[r2SCAN] TaGaF5 (Immm): electronic density of states near the Fermi level (within about 0.2 eV) = 0.655 states/eV per atom
[HSE06] HfPbTe2Se2, two-dimensional crystal (remark: doubtful: this k-mesh is coarse for a metal): E_vac − E_F = 5.8 eV
[SevenNet-l3i5 (machine-learned potential)] SrZn2Ge2 (I4/mmm): volume = 21 Å³/atom
[PBEsol] B2 RhFe (Pm-3m): net magnetization = 2.1 Bohr magnetons per atom; vs experiment: saturation moment per atom = 1.85 μB (CsCl-type, polycrystal, 52.0 at.% Rh; high-temperature ferromagnetic phase, extrapolated to 0 K, magnetization)